First-principles data

formula	case	functional	remark	quadrupole coupling C_Q of ¹⁷O [MHz]
amorphous InGaZnO4 of low density (4.75 g/cm³)	O atom (bonded to 1 In and 1 Ga at 1.77 to 1.98 Å), defect-free, quenched sample 4	LAK on r2SCAN geometries	such values missed their lab check; a learned potential made the glass	-5.61